## Co2WGa [Fm-3m]
r²SCAN results
maximum local magnetic moment: 1.36 μB
magnetization: 0.69 T
abs(P(EF)): 91 %
min(E_non-FM) − EFM: 75 meV per magnetic atom

## PmHg6Zn [Fm-3m]
r²SCAN results
remark: 4f moments left out; the magnetic order is undecided
maximum local magnetic moment: 0.18 μB
magnetization: 0.04 T
abs(P(EF)): 12 %
min(E_non-FM) − EFM: 3 meV per magnetic atom

## TcO(SO4)·H2O [P-1]
r²SCAN results
maximum local magnetic moment: 1.27 μB
magnetization: 0.00 T
abs(P(EF)): 0.0 %
min(E_non-FM) − EFM: -8 meV per magnetic atom

## Sr2MgIrO6 [I4/m]
r²SCAN results
maximum local magnetic moment: 1.11 μB
magnetization: 0.00 T
min(E_non-FM) − EFM: -81 meV per magnetic atom

## Ca2FeO3Cl2 [C2/m]
r2SCAN+U results
maximum local magnetic moment: 3.20 μB
magnetization: 0.00 T
min(E_non-FM) − EFM: -1 meV per magnetic atom

## K2MnO2 [Ibam]
r²SCAN results
maximum local magnetic moment: 3.79 μB
magnetization: 0.00 T
min(E_non-FM) − EFM: -217 meV per magnetic atom

## CuFeBr4 [P-42c]
HSE results
maximum local magnetic moment: 3.89 μB
magnetization: 0.00 T
min(E_non-FM) − EFM: -1 meV per magnetic atom

## Ba2MnTiO6 [Fm-3m]
r2SCAN+U results
maximum local magnetic moment: 2.64 μB
magnetization: 0.00 T
min(E_non-FM) − EFM: -14 meV per magnetic atom

## SrMoCl4 [P4/mmm]
rev-vdW-DF2 results
maximum local magnetic moment: 0.36 μB
magnetization: 0.00 T
min(E_non-FM) − EFM: -5.7 meV per magnetic atom

## SrFe2Se4 [I4/m]
r2SCAN+rVV10 results
maximum local magnetic moment: 3.27 μB
magnetization: 0.00 T
min(E_non-FM) − EFM: -483 meV per magnetic atom

## beta-MnS [F-43m]
GGA-PBE results
maximum local magnetic moment: 3.83 μB
magnetization: 0.00 T
min(E_non-FM) − EFM: -331 meV per magnetic atom
measured: ordered moment 5 μB (β, zinc blende, for Mn)

## Na2MnO2 [Immm]
r²SCAN results
maximum local magnetic moment: 2.66 μB
magnetization: 0.00 T
min(E_non-FM) − EFM: -68.6 meV per magnetic atom

## Rb2OsO4 [Cmc21]
r²SCAN results
maximum local magnetic moment: 0.64 μB
magnetization: 0.00 T
min(E_non-FM) − EFM: -121 meV per magnetic atom

## LaFeO2 [R-3m]
r2SCAN+U results
maximum local magnetic moment: 2.72 μB
magnetization: 0.00 T
min(E_non-FM) − EFM: -14.1 meV per magnetic atom

## ReFe4Co [P3]
r²SCAN results
maximum local magnetic moment: 2.76 μB
magnetization: 0.00 T
abs(P(EF)): 0.0 %
min(E_non-FM) − EFM: -53 meV per magnetic atom

## Ca4MnO5 [Pmmn]
r2SCAN+U results
maximum local magnetic moment: 4.28 μB
magnetization: 0.00 T
min(E_non-FM) − EFM: -15 meV per magnetic atom

## RbFeSBr2 [Cmcm]
r2SCAN+rVV10 results
maximum local magnetic moment: 3.41 μB
magnetization: 0.00 T
min(E_non-FM) − EFM: -349 meV per magnetic atom

## LaTi(BO3)2 [P-1]
r²SCAN results
maximum local magnetic moment: 0.71 μB
magnetization: 0.10 T
min(E_non-FM) − EFM: 1 meV per magnetic atom

## Co2Mn3S4Br2 [P-4m2]
r2SCAN+rVV10 results
maximum local magnetic moment: 4.13 μB
magnetization: 0.00 T
min(E_non-FM) − EFM: -200 meV per magnetic atom

## LiTlCuFeSe3 [Pma2]
r²SCAN results
maximum local magnetic moment: 3.29 μB
magnetization: 0.00 T
min(E_non-FM) − EFM: -405 meV per magnetic atom

## Na2IrO3 [Immm]
r²SCAN results
maximum local magnetic moment: 0.76 μB
magnetization: 0.00 T
abs(P(EF)): 0.0 %
min(E_non-FM) − EFM: -43.9 meV per magnetic atom
measured: Na2IrO3 (C2/m): ordered moment 0.22 μB (for Ir, zigzag order, neutron diffraction)

## FeCo2Ir2 [R-3m]
r²SCAN results
maximum local magnetic moment: 2.99 μB
magnetization: 0.16 T
abs(P(EF)): 20 %
min(E_non-FM) − EFM: -31.9 meV per magnetic atom

## VCoAs [Pnma]
r²SCAN results
maximum local magnetic moment: 1.70 μB
magnetization: 0.00 T

## CoNiAl2 [P4/mmm]
r²SCAN results
maximum local magnetic moment: 0.77 μB
magnetization: 0.18 T
abs(P(EF)): 23 %
min(E_non-FM) − EFM: 12 meV per magnetic atom